As measured, Co (P63/mmc) has a shear modulus of 75.8 GPa (hcp), a Young's modulus of 209 GPa (hcp, polycrystal, 293 K, annealed), a C11 of 307.1 GPa (hcp, single crystal, 298 K, adiabatic) and a C12 of 166.2 GPa (hcp, single crystal, 73 K). PBEsol gives alpha-cobalt [P63/mmc, #194] a density of states within about 0.2 eV of the Fermi energy of 0.829 states/eV per atom, a spin polarization near EF of -63.70 %, a Voigt–Reuss–Hill shear modulus of 123.0 GPa, a Hill-averaged Young's modulus of 315.7 GPa, a C11 of 416.7 GPa and a C12 of 187.9 GPa.
PBE gives HgMg2STe2 [P3m1, #156] (remark: doubtful: the gap is so narrow that the bands may be inverted) an electron effective mass m* of 0.06 m0.
PBEsol gives GeSi3 [P3m1, #156] (ε_biax = -2.4% in the (0001) plane) a mean atomic volume of 19.8 Å3/atom.
rSCAN predicts that MnFe2Ni3 [P4/mmm, #123] (ε_biax = +1% in the (001) plane) has a net magnetization of 1.82 μ_B/atom.